We ran PBEsol on a film with its surfaces parallel to the (10-10) planes of Ca2YGa6 (film thickness ca. 13 Å, Miller–Bravais indices {11-20} in the hexagonal parent, Sc substitution at the outermost Ca positions) and found that its work function φ is 4.51 eV.

We ran PBEsol on a film with its surfaces parallel to the (001) planes of CdSn4Se5 (≈15-Å-thick layer, film plane {100} in the underlying cubic frame) and found that its work function φ is 4.26 eV.

We ran PBEsol on the (010) surface of La3Ni4Si2 in C2/m (4.0 Å film) and found that its work function φ is 2.96 eV.

We ran HSE06 on BaCu2In(11-20) surface in R-3m, No. 166 (6.7 Å slab) and found that its work function φ is 3.07 eV.

We ran r2SCAN on a film with its surfaces parallel to the (100) planes of Zr2PdH2 (~8 Å thick, outermost H replaced by Br) and found that its work function φ is 3.74 eV.

We ran r2SCAN on the (100) surface of LaRuGe3 in I4mm (4.4 Å film) and found that its work function φ is 4.20 eV.

When BaCu2Al(10-10) surface in P63/mmc, No. 194 (11.1 Å slab) is calculated with r2SCAN+SOC, the work function φ is 2.76 eV.

When Pb on the Bi site (Pb_Bi) in a sheet of SnBiSbTe4 (on 1 of 4 sublattice sites) is calculated with PBEsol, the work function φ is 5.10 eV.

When Pd2CuAl3(11-20) surface in P-3m1, No. 164 (8.5 Å slab) is calculated with HSE06, the work function φ is 4.81 eV.

We ran r2SCAN on NiCu2Al(100) surface in I-4m2, No. 119 (5.4 Å slab) and found that its work function φ is 4.56 eV.

When TiCo3Al2(010) surface in Cmmm, No. 65 (6.1 Å slab) is calculated with BEEF-vdW, the work function φ is 4.88 eV.

We ran r2SCAN on In4GeS3(100) surface in I4/mmm, No. 139 (13.9 Å slab) and found that its work function φ is 4.13 eV.

When the (010) surface of Fe3CoNi6 in P21/m (4.0 Å film) is calculated with WC, the work function φ is 4.73 eV.

We ran PBEsol on a film with its surfaces parallel to the (101) planes of ScTa2Ga4 (with a thickness of about 13 Å, orientation given in the ordered crystal's own axes) and found that its work function φ is 4.58 eV.

We ran SCAN+rVV10 on a neutral In vacancy (V_In) in a sheet of InSiTe3 (cell size N_atoms = 30) (remark: doubtful) and found that its work function φ is 5.60 eV.

We ran r2SCAN on LaZn2GaAl(100) surface in Imm2, No. 44 (10.5 Å slab) and found that its work function φ is 3.88 eV.

We ran HSE06 on ScCuB(100) surface in Cmcm, No. 63 (5.1 Å slab) and found that its work function φ is 4.06 eV.

We ran r2SCAN on Ca2Ir2Ga(100) surface in Immm, No. 71 (8.0 Å slab) and found that its work function φ is 3.22 eV.

We ran PBEsol on Heusler ZrNi2Sn(110) surface (8.8 Å slab) and found that its work function φ is 4.08 eV.

When a sheet of NbMoS3Se is calculated with HSE06 (remark: doubtful), the work function φ is 6.08 eV.

We ran PBEsol on Ta2Co6B(111) surface in Fm-3m, No. 225 (8.5 Å slab) and found that its work function φ is 5.23 eV.

When Ru3Co2Ni(11-20) surface in P3m1, No. 156 (3.9 Å slab) is calculated with PBEsol, the work function φ is 4.55 eV.

When the (010) surface of ScTi2N3 in Immm (6.4 Å film) is calculated with PBEsol, the work function φ is 2.75 eV.

When a sheet of Cr2PdTe6 is calculated with HSE06, the work function φ is 5.53 eV.